## ZnCdO2 (Pmn2_1), (100) surface, 6.8 Å film
PBEsol+D3(BJ) results
ionization potential: 5.7 eV

## Na2HCl, (11-20) film, about 7 Å thick ({110} on the underlying cubic axes)
HSEsol results
ionization potential: 5.5 eV

## Al2InScN4 (P3m1), (11-20) surface, 5.0 Å film
r²SCAN+D3(BJ) results
ionization potential: 4.9 eV

## magnesium phosphide (Pn-3m), (111) surface, 3.5 Å film
GGA-PBEsol results
ionization potential: 4.2 eV

## Pt4SeS7, sheet
GGA-PBEsol results
remark: doubtful
ionization potential: 6.3 eV

## ScGeSbTe4 (R3m), sheet, 2 layers
rev-vdW-DF2 results
remark: doubtful
ionization potential: 4.8 eV

## GaInS2 (R3m), sheet, 1 layer
PBE+D3(BJ) results
remark: doubtful
ionization potential: 6.5 eV

## Sn2GeSi (P3m1), (11-20) surface, 8.6 Å film, hydrogen-capped
GGA-PBEsol results
ionization potential: 4.6 eV

## BaClBr (P4/nmm), (100) surface, 9.9 Å film
PBE0@PBE results
ionization potential: 8.0 eV

## GeSiO4 (P2_1/c), (001) surface, 4.7 Å film
r²SCAN results
ionization potential: 8.5 eV

## Al3NAs2 (I-4m2), (100) surface, 9.4 Å film
revTPSS results
ionization potential: 4.7 eV

## Sn2SiGe3 (Cm), (010) surface, 8.5 Å film, hydrogen-capped
HSE06 results
ionization potential: 5.0 eV